At the r2SCAN-D4//ωB97X-D3(BJ) level, the gas-phase ion-pair formation e⁻ + GeCl4(NHMe2) → GeCl3(NHMe2)⁺ + Cl⁻ + e⁻ (remark: not checked against measurements) shows a thermochemical threshold at 0 K of 5.85 eV.
At the CCSD(T)//ωB97X-D3(BJ) level, the gas-phase dissociative electron attachment e⁻ + TiMe4 → TiMe3 + CH3⁻ (remark: not checked against measurements) shows a thermochemical threshold at 0 K of 2.73 eV.
At the ωB97M-V//ωB97X-D3(BJ) level, the gas-phase dissociative electron attachment e⁻ + Mo(iPrCp)H → Mo(iPrCp)⁻ + H (remark: not checked against measurements; a ground state's spin is unsure) shows a thermochemical threshold at 0 K of 2.23 eV.
At the ωB97M-V//ωB97X-D3(BJ) level, the gas-phase dissociative ionization e⁻ + Co(CO)2(NO)(N2) → Co(CO)(NO)(N2)⁺ + CO + 2 e⁻ (remark: not checked against measurements; far from the other functionals; spin-contaminated) shows a thermochemical threshold at 0 K of 8.19 eV.
At the B2GP-PLYP-D3(BJ)//ωB97X-D3(BJ) level, the gas-phase dissociative electron attachment e⁻ + MnMe(CO)3 → MnMe(CO)2⁻ + CO (remark: not checked against measurements; the double hybrid and the other functionals disagree; a ground state's spin is unsure) shows a thermochemical threshold at 0 K of 0.76 eV.
At the B2GP-PLYP-D3(BJ)//ωB97X-D3(BJ) level, the gas-phase ion-pair formation e⁻ + BEt → B⁻ + C2H5⁺ + e⁻ (remark: not checked against measurements) shows a thermochemical threshold at 0 K of 11.50 eV.
At the r2SCAN-D4//ωB97X-D3(BJ) level, the gas-phase ion-pair formation e⁻ + Hf(MeCp)2 → Hf(MeCp)⁺ + MeCp⁻ + e⁻ (remark: not checked against measurements; a ground state's spin is unsure) shows a thermochemical threshold at 0 K of 8.82 eV.
At the r2SCAN-D4//ωB97X-D3(BJ) level, the gas-phase dissociative electron attachment e⁻ + Sn(OEt) → Sn⁻ + OEt (remark: not checked against measurements; a structure keeps a stray imaginary mode) shows a thermochemical threshold at 0 K of 1.68 eV.
At the ωB97M-V//ωB97X-D3(BJ) level, the gas-phase dissociative electron attachment e⁻ + GeOF → GeO + F⁻ (remark: not checked against measurements) shows a thermochemical threshold at 0 K of -0.74 eV.
At the CCSD(T)//ωB97X-D3(BJ) level, the gas-phase dissociative ionization e⁻ + CH2=CMeCOOMe → CH3OC(O)CCH2 + CH3⁺ + 2 e⁻ (parent molecule: methyl methacrylate) shows a thermochemical threshold at 0 K of 14.20 eV.
According to ωB97M-V//ωB97X-D3(BJ), the dissociation of an isolated BCl2I molecule into BClI and Cl⁻ upon capture of a free electron (remark: not checked against measurements) has a thermochemical threshold at 0 K of 1.52 eV.
According to B2GP-PLYP-D3(BJ)//ωB97X-D3(BJ), electron-attachment-induced PF3 loss from gas-phase Pt(PF3)4 giving Pt(PF3)3⁻ (remark: not checked against measurements) has a thermochemical threshold at 0 K of -0.32 eV.
According to r2SCAN-D4//ωB97X-D3(BJ), the gas-phase dissociative electron attachment e⁻ + GaMe3(NCMe) → GaMe2(NCMe) + CH3⁻ (NCMe: acetonitrile) (remark: not checked against measurements) has a thermochemical threshold at 0 K of 3.14 eV.
At the ωB97M-V//ωB97X-D3(BJ) level, the electron-attachment-induced fragmentation of vapor-phase HfCl(NH2)2 into Hf(NH2)2⁻ and neutral Cl (remark: not checked against measurements) shows a thermochemical threshold at 0 K of 5.11 eV.
At the ωB97M-V//ωB97X-D3(BJ) level, the gas-phase dissociative ionization e⁻ + HfCl2Br2 → HfClBr2 + Cl⁺ + 2 e⁻ (remark: not checked against measurements) shows a thermochemical threshold at 0 K of 18.20 eV.
According to B2GP-PLYP-D3(BJ)//ωB97X-D3(BJ), the electron-attachment-induced fragmentation of vapor-phase CoHCl2 into CoCl2⁻ and neutral H (remark: not checked against measurements; spin-contaminated) has a thermochemical threshold at 0 K of -1.86 eV.